Calculated properties

At the PET-MAD-S 1.6 (machine-learned potential) level, SrCaPtAu (F-43m) shows a formation energy from the elements of -0.82 eV per atom.
According to GGA-PBEsol, Rb2SrPb2Se4 (C2/m) has a min. optical phonon freq. at Γ (imag. as negative) of 28.94 1/cm.
According to PBEsol+D3(BJ), ordered AgHgPSe3.5S0.5 (P1) (remark: doubtful: it includes the strain energy of another functional's geometry) has a formation energy from the elements of -0.08 eV per atom.
At the rev-vdW-DF2 level, ordered Pd3Te1.5Se0.5 (R3) shows an average DOS within approximately ±0.2 eV of the Fermi level of 0.339 states/eV per atom.
At the mBEEF level, Zr4BN3 (Pm-3m) shows a calculated bandgap of 0.00 eV.
According to GGA-PBEsol, Lu2AgP2O (C2/m) has a calculated bandgap of 0.00 eV.
At the r²SCAN level, PdPtCl6 (R-3) shows a volumetric mass density of 4.951 g/cm3, an average nearest-neighbor distance of 2.381 Å, a cell length a of 5.988 Å, a lattice constant c of 16.66 Å and an average Cl-site bond length (2 nearest neighbors) of 2.414 Å.
At the r²SCAN level, Ga2Al2N3P (Cmm2) (+1% biaxial strain in the (001) plane) (remark: without LO-TO splitting) shows a highest optical phonon frequency at Γ of 606 1/cm.
According to GGA-PBEsol, HfNbSi2C4 (P3m1) has a V/N of 12.5 Å3/atom.
At the PET-OMAD-S (machine-learned potential) level, In3BP4 (Pmm2) shows a formation energy from the elements of -0.07 eV per atom.
According to HSE06, ScCoMnGe2 (F222) has a magnetic moment of 1.10 μ_B/atom.
At the GGA-PBEsol level, Cr6AlGe (Pm-3) (on the lattice of Mo6AlGe) shows a min. optical phonon freq. at Γ (imag. as negative) of -106.9 1/cm.